Calculations on monoclinic La2Ti2O5Se2 (C2/m, No. 12) with r2SCAN + spin-orbit coupling (remark: The undoped crystal's own electrons and holes change the coefficient by 10 μV/K or more up to 10¹⁸ per cm³ at 900 K, and the second set's often at heavier doping and lower temperature too. Those values hang on the gap, and on giving electrons and holes the same relaxation time. r2SCAN usually makes a gap too narrow. HSE06 gives these bands a gap of 1.50 eV) yield a 600 K intrinsic carrier concentration of 4.1e+16 cm^-3 and a 900 K intrinsic carrier concentration of 1.1e+18 cm^-3. Calculations on HfZr2Se6 (P-3m1) with HSE06 + spin-orbit coupling yield a 600 K intrinsic carrier concentration of 3.7e+16 cm^-3 and a 900 K intrinsic carrier concentration of 1e+18 cm^-3. With HSE06 + spin-orbit coupling, we obtain for monoclinic LaCuSe2 (P21/c, No. 14) a 900 K intrinsic carrier concentration of 1.5e+15 cm^-3. With r2SCAN + spin-orbit coupling, we obtain for trigonal RbAu3Se2 (P-3m1, No. 164) a 900 K intrinsic carrier concentration of 1.5e+16 cm^-3. With HSE06 + spin-orbit coupling, we obtain for Sb2Se3 (C2/m) a 600 K intrinsic carrier concentration of 2.8e+16 cm^-3 and a 900 K intrinsic carrier concentration of 8.5e+17 cm^-3. With HSE06 + spin-orbit coupling, we obtain for AgIn5S8 (F-43m) a 600 K intrinsic carrier concentration of 8.1e+15 cm^-3 and a 900 K intrinsic carrier concentration of 3e+17 cm^-3. With r2SCAN + spin-orbit coupling, we obtain for monoclinic AsP3 (Cm, No. 8) (remark: The undoped crystal's own electrons and holes change the coefficient by 10 μV/K or more up to 10¹⁹ per cm³ at 300 K, up to 10²⁰ at 600 K and up to 10²⁰ at 900 K, and the second set's often at heavier doping and lower temperature too. Those values, of which some even have their sign reversed, hang on the gap, and on giving electrons and holes the same relaxation time. r2SCAN usually makes a gap too narrow. HSE06 gives these bands a gap of 0.55 eV) a 300 K intrinsic carrier concentration of 1.2e+18 cm^-3, a 600 K intrinsic carrier concentration of 1.7e+19 cm^-3 and a 900 K intrinsic carrier concentration of 5.2e+19 cm^-3. With HSE06 + spin-orbit coupling, we obtain for tetragonal Ba2WS5 (I4mm, No. 107) a 600 K intrinsic carrier concentration of 7.2e+14 cm^-3 and a 900 K intrinsic carrier concentration of 7.4e+16 cm^-3.